DFT results

Compound & Symmetry & Method & Enthalpy of formation [eV per atom] \\
\hline
YMgPb & I4/mmm & DFT (PBE) & -0.45 \\
Sc$_2$Ru intermetallic & I4/mmm & DFT (PBE) & -0.47 \\
TiPt$_2$Au intermetallic & P4/nmm & DFT (r2SCAN) & -0.72 \\
La$_3$AsS$_3$ & C2 & r²SCAN+rVV10 & -2.35 \\